Simulation summary

Calculations on the ($\mathrm{S_{O}}$ + $\mathrm{Sr_{Hf}}$) complex in baddeleyite-type HfO$_2$ with r2SCAN (remark: S_O–Sr_Hf(+4) may not be converged; the host may rearrange around Sr_Hf(0)) yield a binding energy E$_b$ (isolated defects minus complex) for $\mathrm{S_{O}}$[4+] + $\mathrm{Sr_{Hf}}$[0] -> ($\mathrm{S_{O}}$–$\mathrm{Sr_{Hf}}$)[4+] of 3.72 eV.